Calculated properties

SiO2(101) (α-cristobalite, single SiOH: 4.9 nm⁻²), N atom (in C4H13MoN2; bonded to 2 C and Mo; N-C 1.45 to 1.46 Å, N-Mo 1.89 Å) of the adsorbed product of the step O-Mo(NMe2)3* → O-MoH(NMe2)2* + MeN=CH2 (earlier: Mo(NMe2)4 binds at O-H and loses NMe2 as HNMe2), adsorbed at a surface density of 0.61 × 10¹⁴ per cm² | r²SCAN ΔSCF on r²SCAN+rVV10 geometries (remark: its lab check passed, but had no case like this; not fully relaxed in its magnetic state; the product may have lower forms) | N 1s BE (vs. E_vac of the adsorbate-free surface, one-point calibration to experiment) 404.54 eV
bare β-Si3N4(10-10), surface N atom (bonded to 3 Si; 0.4 Å below the surface's top heavy atom; one of 12 alike) | HSE06 ΔSCF on r²SCAN+rVV10 geometries (remark: its lab check passed, but had no case like this) | vacuum-referenced N 1s core-level binding energy calibrated against one experimental peak 404.02 eV | XPS chemical shift of N 1s from the substrate component 0.43 eV